First-principles data

With r²SCAN, corrected for spin-orbit coupling, we obtain for tetragonal thallium monoselenide a formation energy of -0.34 eV/atom. When it is measured, the formation enthalpy is -61.3 kJ/mol (298 K).
Calculations on YCl3 [C2/m] with LDA yield a calculated least direct gap of 4.41 eV.
Calculations on orthorhombic molybdenum trioxide with rev-vdW-DF2 yield a formation energy of -2.02 eV/atom. Experiment gives MoO3 (Pnma) a formation enthalpy of -745 kJ/mol, or -1.93 eV/atom (orthorhombic, 298 K).
Calculations on AlTi4N3 [P63/mmc] with revPBE+D3 yield a lattice constant a of 2.943 Å and a lattice constant c of 23.076 Å. As measured, it has a = 2.99, c = 23.37 Å.